| formula | space group | case | functional | result |
|---|---|---|---|---|
| Sc2CoAl8 | P4/mmm | neutral Al interstitial, 33-atom cell, from the pure elements | GGA-PBEsol | energy of formation 1.45 eV |
| tetragonal Al2MgO4 | I4_1/amd, #141 | tungsten incorporated on the magnesium sublattice, 1 out of 4 | GGA-PBEsol | energy of substitution 9.48 eV |